Computed values

Compound & Case & Method & Remark & O 1s chemical shift relative to the same atom in the absence of the defect [eV] \\
\hline
Si0.5Ge0.5(001)/SiO2 heterostructure with the Si0.5Ge0.5 epitaxially strained to Si & O atom (bonded to 2 Si at 1.61 to 1.67 Å with an angle of 134°; 3.0 Å from the defect's centre; 1.4 Å into the amorphous SiO2 from the interface) at a Si dangling bond (backed by two Si and one Ge, a centre of the Pb family) with B in place of the Si (charge -1; spin moment 1 μB; 1.1 Å into the Si0.5Ge0.5 from the interface) in a stack & r2SCAN ΔSCF on HSE06 geometries & atoms' shifts narrowly missed their lab check; one small model of the interface; the alloy is an ordered stand-in; the mean of any spin-split line & -0.56 \\